DFT results

[GFN1-xTB (tight binding)] ordered Si0.5Ge0.25Sn0.25 (#160), -1.5% equibiaxial strain in (10-10): energy relative to the unstrained cell = 4.673 meV/atom, mean in-plane stress, positive in tension = -1.986 GPa
[GGA-PBEsol] InGaAlSb3 (#44), -0.5% uniaxial deformation along [001] (remark: without LO-TO splitting): highest zone-center phonon = 314 cm-1
[r²SCAN+D3(BJ)] ordered In0.5Al0.5P0.5Sb0.5 (#160), -1% equibiaxial strain in (0001): energy relative to the unstrained cell = 2.396 meV/atom, mean in-plane stress, positive in tension = -1.406 GPa
[GGA-PBEsol] Ga2AsCl (#31): formation energy = -0.29 eV/atom
[PBE+D3(BJ)] ZnSnO2 (#6): elastic Debye temperature = 231.5 K
[GFN1-xTB (tight binding)] β-Si3N4, starting from the P63 structure: elastic constant C33 = 377.7 GPa, elastic constant C44 = 71.60 GPa, energy relative to the P63/m structure = 0.00 meV/atom [experimental value: C33 600 GPa (β, single crystal, single-crystal grains in sintered ceramic), C44 124 GPa (β)]
[LDA] MgCoO2 (#47), +1% equibiaxial strain in (100): lattice constant a = 2.831 Å, lattice constant b = 2.999 Å, lattice constant c = 4.197 Å, density = 5.369 g/cm³, mean distance to the nearest neighbour = 2.062 Å, shortest distance from Mg to its first shell of neighbours = 2.062 Å
[WC] Pb2ZrHfO6 (R3m), +1.6% uniaxial strain along [0001]: hole mass (harmonic mean over directions) = 0.931 m_e
[rev-vdW-DF2] PbHgSe2 (#160) (remark: doubtful): electron effective mass = 0.07 m_e
[GGA-PBE] LiZn2InSe4 (#121), under an applied pressure of 0.5 GPa: computed band gap = 1.40 eV
[EDIP (force field)] 4H-SiC, +1% uniaxial deformation along [0001]: energy relative to the unstrained cell = 1.300 meV/atom, uniaxial stress, positive in tension = 4.041 GPa
[rev-vdW-DF2] TlBiMo2O6 (#25), +1.5% equibiaxial strain in (100): density of states within about 0.2 eV of the Fermi level = 0.344 states/eV per atom, mean in-plane stress, positive in tension = 4.613 GPa